When O3 adsorbed on Ir(111) precovered with 5.8 O per nm² (1.03 nm² cell) is calculated with rev-vdW-DF2 (remark: an adsorbed state may be short-lived; it may split as it lands), the net QTAIM charge on the adsorbate is -0.76 e, the change in work function due to adsorption is 0.32 eV and the highest harmonic wavenumber of the adsorbate is 743 cm^-1.
We ran rev-vdW-DF2 on Al(N(CH3)2) adsorbed on Mo(321) and found that its net QTAIM charge on the adsorbate is 0.29 e, its work function shift on adsorption at 1 adsorbate per 1.11 nm² is -0.57 eV and its highest harmonic wavenumber of the adsorbate is 2975 cm^-1.
When HCl adsorbed on the α-quartz SiO2 (0001) surface (9.7 geminal silanols nm⁻²) (intact molecule, surface coverage 0.70 nm^-2) is calculated with r2SCAN+rVV10, the net atoms-in-molecules (Bader) charge on the adsorbate is -0.02 e and the adsorption-induced vacuum level shift is 0.15 eV.
We ran rev-vdW-DF2 on CH3CHI* on Rh(111) (remark: some starts fell apart, so it may be short-lived) and found that its net QTAIM charge on the adsorbate is 0.22 e, its work function shift on adsorption at 1 adsorbate per 1.01 nm² is -0.78 eV and its highest harmonic wavenumber of the adsorbate is 3074 cm^-1.
We ran rev-vdW-DF2 on the cyclic adsorbate cyclo[BBB] on a Ru(10-15) slab and found that its net QTAIM charge on the adsorbate is -0.27 e, its work function shift on adsorption at 1 adsorbate per 1.35 nm² is 0.16 eV and its highest harmonic wavenumber of the adsorbate is 895 cm^-1.
When CoCp2 adsorbed on amorphous HfO2 with 6.7 OH per nm² (intact molecule, surface coverage 0.84 nm^-2) is calculated with r2SCAN+rVV10 (remark: one small patch, and a learned potential made the glass), the net atoms-in-molecules (Bader) charge on the adsorbate is 0.00 e, the adsorption-induced vacuum level shift is -0.05 eV and the absolute Hirshfeld spin moment of the adsorbate is 0.98 μ_B.
When Mo(CO)6 adsorbed on Si(100)-(2×1), with one H on each dimer atom (coverage 0.85 per nm², intact) is calculated with r2SCAN+rVV10, the net atoms-in-molecules (Bader) charge on the adsorbate is -0.05 e and the adsorption-induced vacuum level shift is -0.02 eV.